Computed values

At the DFT-r2SCAN level, the (0 0 1) face of Sc3Ag2Ga4 (space group No. 12) (slab thickness = 7.3 Å) shows a D(E) averaged from about 0.2 eV below to about 0.2 eV above EF of 0.637 states/eV per atom.
At the mBEEF level, the (1 1 0) face of CsRb4Br5 (space group No. 139) (slab thickness = 13.9 Å) shows an electron affinity (EA) of 1.24 eV.
According to optB88-vdW, KAg2AlF6 (space group No. 148) has a calculated widest DOS gap near the Fermi level EF of 2.459 eV and a calculated E_LUMO − E_HOMO of 2.459 eV.
According to DFT-r2SCAN, the (1 1 1) face of La6In2N (space group No. 225) (slab thickness = 17.5 Å) has a calculated band gap of 0.00 eV.